Computed values

Formula	Space group	Case	Functional	Remark	Result
thermal ALD of rhodium on Rh(100) with [RhCl(CO)2]2 as the precursor and H2O as the co-reactant	-	doses: 10 Pa for 2 s then 100 Pa for 10 s, with 5 s purges	a mean-field microkinetic model on optB88-vdW//rev-vdW-DF2 (worse than guessing on published processes)	this model missed its lab check; the model has no sink for the precursor's carbon, so any that stays limits growth; no sign that the precursor is stable; saturation is unsure, as dense layers rebuild the surface	highest temperature of the ALD window (scanned from 50 to 400 °C) 225 °C
RuO3(OH)* + H* → RuO3* + H2O* on RuAl(110) (Al/Ru termination)	-	-	r²SCAN+rVV10//rev-vdW-DF2	this method puts whole depositions too far uphill; the slab's lower magnetic state isn't used	reaction energy (each species adsorbed separately) 0.85 eV
shorted Hf0.5Zr0.5O2-based FeCAP (Pca21 phase, (001) orientation) with Cu(001) electrodes	-	single-domain ordered-alloy film of 8 cation layers, abrupt interfaces, fcc-Cu coherently strained to the film, cubic fluorite as the polarization reference	LDA on r²SCAN+rVV10 geometries	not checked against measurements	out-of-plane electric field in the film (negative if it opposes the polarization) 1.8 MV/cm
amorphous indium gallium zinc oxide with an atomic ratio of In:Ga:Zn = 4:1:1	-	Ga atom (with a share of the trapped electrons; neighbours O at 1.82, 1.84 and 1.95 Å; nearest metal In at 2.60 Å; 1.47 Å from the defect) at an O vacancy with one H 3.2 Å away (charge -1; as H on metal; the missing O was bonded to 2 In, 1 Ga and 1 Zn; the metals nearest to the vacant site are Ga at 1.5 Å, In at 1.9 Å, In at 2.1 Å, Ga at 3.7 Å and In at 3.8 Å)	DFT (r2SCAN)	not checked against measurements; a learned potential made the glass; it may ionize in a larger cell; metals trap two of the electrons, and in HSE06 such forms are almost never as stable as charge +1; includes a lasting rearrangement of the glass; without the cell's charged background, about 0.2 eV higher per unit of positive charge; with the core hole its sign may differ	initial-state Ga 1s binding-energy shift (relative to its element's mean in the defect-free film) 0.14 eV; initial-state Ga 1s binding-energy shift (relative to the same atom without the defect) 0.10 eV
wurtzite gallium(III) nitride	P6_3mc	Ca–Mn complex (Ca_Ga–Mn_Ga), charge -1, spin 2, about Cs symmetry, nucleus: Ca with 4 N at 2.22 to 2.26 Å, part of the defect, 3.15 Å from the atom with the most spin	PBEsol on HSE06 geometries	-	quadrupole coupling eQVzz/h of ⁴³Ca -0.84 MHz; net spin on the atom (in its Voronoi cell) 0.008 electrons
*CHN(CH)CHCHN → *CHN(C)CHCHN + *H on the Co/Si-terminated CoSi2(110) facet	-	-	rev-vdW-DF2	this method missed its lab check	activation barrier from the adsorbed reactant 0.91 eV
Nb at the Σ11 (113)[1-10] symmetric tilt grain boundary in fcc Cu	-	substituting on the most compressed Cu site, one solute atom per 0.85 nm²	DFT (r2SCAN)	this method missed its lab check	segregation energy from a substitutional site in bulk Cu (negative if bound) -0.06 eV
a-In-Ga-O (cation ratio In:Ga = 1:2)	-	Ga atom (bonded to 4 O; 3.52 Å from the defect) at an O vacancy (charge 0; the missing O was bonded to 1 In and 2 Ga; nearest metals Ga at 1.2 Å, In at 2.2 Å, Ga at 2.6 Å, Ga at 2.8 Å and Ga at 3.5 Å)	DFT (r2SCAN)	such values missed their lab check; a learned potential made the glass	quadrupole coupling C_Q of ⁷¹Ga 27.5 MHz; field-gradient asymmetry η 0.53
otherwise clean InN(11-20)	-	reaction NH3(g) + CH3* → NH2* + CH4(g) (exchange with a surface group; the molecule's H atom bonds to the surface group's C atom, and the rest of the molecule stays on the surface) at a surface In atom, a neighbouring N bears H, 1.40 nm² cell	transition-state theory on HSE06-D3(BJ)//r²SCAN+rVV10	not checked against measurements	log10 of the rate of crossing the barrier in s⁻¹ (from the gas at 1 Torr, per free site, 400 °C) 0.1; log10 of the rate of crossing the barrier in s⁻¹ (from the gas at 1 Torr, per free site, 550 °C) 0.4; log10 of the rate of crossing the barrier in s⁻¹ (from the gas at 1 Torr, per free site, 700 °C) 0.7; log10 of the rate constant of crossing the barrier in s⁻¹ (from the adsorbed state, 400 °C) 0.1; log10 of the rate constant of crossing the barrier in s⁻¹ (from the adsorbed state, 550 °C) 2.4; log10 of the rate constant of crossing the barrier in s⁻¹ (from the adsorbed state, 700 °C) 4.0
α-cristobalite SiO2(101) with 4.9 single silanols per nm²	-	surface O atom (bonded to Si, and to Ga of the adsorbate; 0.4 Å below the adsorbate-free surface's top heavy atom) beside the adsorbed product of the step O-GaMe2* + NH3 → O-GaMe(NH2)* + CH4 (earlier: GaMe3 binds at O-H and loses Me as CH4), coverage 0.61 per nm²	r²SCAN ΔSCF on r²SCAN+rVV10 geometries	its lab check passed, but had no case like this; the product may have lower forms	core-level O 1s binding energy (from the vacuum level of the adsorbate-free surface, calibrated to one measured line) 536.91 eV; core-level O 1s binding-energy shift (relative to the substrate's own line) -1.06 eV; initial-state part of the O 1s shift (relative to the substrate's own line) -0.60 eV; final-state (screening) part of the O 1s shift (relative to the substrate's own line) -0.46 eV
amorphous In-Ga-Zn oxide (In:Ga:Zn = 5:1:3)	-	O atom (bonded to 2 In and 2 Zn; 3.65 Å from the defect) at an O vacancy holding two H (charge +2; as one H on metal and a hydroxyl; the missing O was bonded to 2 In and 2 Zn; nearest metals In at 1.9 Å, Zn at 2.1 Å, Zn at 2.2 Å, In at 2.6 Å and Zn at 3.7 Å)	LAK on r²SCAN geometries	such values missed their lab check; a learned potential made the glass	quadrupole coupling C_Q of ¹⁷O 2.23 MHz
amorphous indium gallium zinc oxide with an atomic ratio of In:Ga:Zn = 3:1:1	-	In atom (bonded to 6 O; 3.36 Å from the defect) at an O vacancy holding two H (charge +2; as one H on metal and a hydroxyl; the missing O was bonded to 1 In and 2 Ga; nearest metals Ga at 1.9 Å, Ga at 2.2 Å, In at 2.8 Å, In at 3.4 Å and In at 3.5 Å)	HSE06 on r²SCAN geometries	such values missed their lab check, which had only other elements; a learned potential made the glass	quadrupole coupling C_Q of ¹¹⁵In 165 MHz
a-In-Ga-O (cation ratio In:Ga = 2:1)	-	O atom (bonded to 3 In and 1 Ga; 3.81 Å from the defect) at an O vacancy (charge +2; the missing O was bonded to 4 In; nearest metals In at 1.8 Å, In at 2.3 Å, In at 2.5 Å, In at 2.8 Å and Ga at 3.5 Å)	LAK on r²SCAN geometries	such values missed their lab check; a learned potential made the glass; includes a lasting rearrangement of the glass; the sign means little, as η is near 1	quadrupole coupling C_Q of ¹⁷O 2.36 MHz
monoclinic ZrO2	P21/c	N on O's site next to Y on Zr's site, charge +1, spin 1/2, on the O site with 3 Zr at a mean 2.09 Å, about C1 symmetry, nucleus: O with 3 Zr at 2.07 to 2.12 Å, 2.71 Å from the atom with the most spin	hybrid DFT (HSE06)	-	principal ¹⁷O hyperfine value (smallest in size) -4.51 MHz; principal ¹⁷O hyperfine value (middle in size) -4.58 MHz; principal ¹⁷O hyperfine value (largest in size) -18.2 MHz; core-polarization part of the isotropic ¹⁷O hyperfine coupling 3.57 MHz
a-Ga-Zn-O (cation ratio Ga:Zn = 5:1)	-	Ga atom (with a share of the trapped electrons; neighbours O at 1.84, 1.89 and 1.92 Å; nearest metal Ga at 2.38 Å; 2.28 Å from the defect) at interstitial H (charge -1; as a hydroxyl; nearest metals Ga at 2.3 Å, Ga at 2.4 Å, Ga at 2.6 Å, Ga at 2.7 Å and Zn at 3.1 Å)	LAK ΔSCF on r²SCAN geometries	not checked against measurements; a learned potential made the glass; metals trap two of the electrons; without the cell's charged background, about 0.2 eV higher per unit of positive charge	core-level Ga 2p binding-energy shift (relative to its element's mean in the defect-free film) -0.72 eV
wurtzite AlN with Mg on 25% of the cation sites and Zr on 25% of the cation sites, with the dopants confined to every second basal plane	-	stress-free, Al24Mg12Zr12N48 cell	hybrid DFT (HSE06)	the same calculation in r2SCAN+rVV10 missed its lab check	electromechanical coupling kt² 17.8 %